Calculated properties

We ran r2SCAN meta-GGA on ZrTaC (C2/m) and found that its magnitude of CQ(Ta) is 587 MHz, its highest ν_NQR(Ta) is 121 MHz, its main component Vzz of the EFG tensor at C is 0.09 ×10²¹ V/m² and its quadrupole asymmetry parameter for carbon is 0.97.
We ran r2SCAN meta-GGA on Cu1 Mg6 Pd1 (I4/mmm, tetragonal) and found that its magnitude of CQ(Cu) is 6.88 MHz and its highest ν_NQR(Cu) is 3.44 MHz.
We ran r2SCAN meta-GGA on ordered Nb2Ga0.5Al0.5 (P4/mcc, tetragonal) and found that its magnitude of CQ(Ga) is 27.3 MHz, its highest ν_NQR(Ga) is 13.6 MHz, its main component Vzz of the EFG tensor at Al is 1.40 ×10²¹ V/m², its quadrupole asymmetry parameter for aluminum is 0.00, its magnitude of CQ(Al) is 4.96 MHz and its highest ν_NQR(Al) is 1.49 MHz.
When O6 Te1 V1 Zn1 (C2/c, monoclinic) is calculated with r2SCAN meta-GGA, the magnitude of CQ(V) is 6.00 MHz, the highest ν_NQR(V) is 1.28 MHz, the main component Vzz of the EFG tensor at Te is -8.90 ×10²¹ V/m² and the quadrupole asymmetry parameter for tellurium is 0.43.
When Co4 V1 Zn3 (I4/mmm, tetragonal) is calculated with r2SCAN meta-GGA, the magnitude of CQ(Co) is 9.72 MHz and the highest ν_NQR(Co) is 2.08 MHz.
When Al1 Ni6 Zn2 (P-62m, hexagonal) is calculated with r2SCAN meta-GGA, the magnitude of CQ(Al) is 4.50 MHz and the highest ν_NQR(Al) is 1.35 MHz.
When As1 Be2 Ge2 P3 (C2, monoclinic) is calculated with r2SCAN meta-GGA, the magnitude of CQ(Ge) is 2.18 MHz, the highest ν_NQR(Ge) is 0.347 MHz, the main component Vzz of the EFG tensor at As is -21.5 ×10²¹ V/m², the quadrupole asymmetry parameter for arsenic is 0.60, the magnitude of CQ(As) is 161 MHz and the highest ν_NQR(As) is 85.5 MHz.
We ran r2SCAN meta-GGA on Ru2Rh4Pd (R-3m) and found that its magnitude of CQ(Pd) is 41.9 MHz and its highest ν_NQR(Pd) is 12.6 MHz.
When As1 Ge2 Pd8 (Immm, orthorhombic) is calculated with r2SCAN meta-GGA, the magnitude of CQ(As) is 43.5 MHz and the highest ν_NQR(As) is 24.5 MHz.
We ran r2SCAN meta-GGA on ScAuIn (P-62c) and found that its magnitude of CQ(In) is 156 MHz and its highest ν_NQR(In) is 24.5 MHz.
We ran r2SCAN meta-GGA on Au3 Ge1 Sb1 (C2/m, monoclinic) and found that its magnitude of CQ(Sb) is 126 MHz and its highest ν_NQR(Sb) is 34.0 MHz.
When MgIr2Cu (C2/m) is calculated with r2SCAN meta-GGA, the magnitude of CQ(Cu) is 23.5 MHz and the highest ν_NQR(Cu) is 12.2 MHz.